Simulation summary

formula, space group, functional, remark, "E_mix (ref. PbSnSeTe and PbSnSeS, both Pmm2) [meV/atom]"
Pb2Sn2Se2TeS, Pmm2, DFT-PBEsol, doubtful: the cell and its end members may not have kept one structure, 13.22